Within r2SCAN, tetragonal Al4Cu3Rh in P4/mmm (remark: metallic, and in good metals electrons carry most of the heat) is found to have a B/G of 2.63, a longitudinal wave velocity of 5.97 km/s, a transverse speed of sound of 3.00 km/s, a v_m of 3.36 km/s, a Debye temperature of 425 K and a minimum lattice thermal conductivity of 1.2 W m-1 K-1.
Within r2SCAN, hexagonal Mg2Ni3P in P63/mmc (remark: metallic, and in good metals electrons carry most of the heat) is found to have a B/G of 1.65, a longitudinal wave velocity of 6.75 km/s, a transverse speed of sound of 3.91 km/s, a v_m of 4.34 km/s, a Debye temperature of 555 K and a minimum lattice thermal conductivity of 1.5 W m-1 K-1.